| Compound | Functional | Remark | Energy change of the surface reaction, each species adsorbed on its own [eV] |
|---|---|---|---|
| SiH3SiH2* decomposition to SiH3* and SiH2* over the Si-terminated (210) facet of TiSi (lattice parameters ordered b < c < a) | RPBE//rev-vdW-DF2 | not checked against measurements | 0.33 |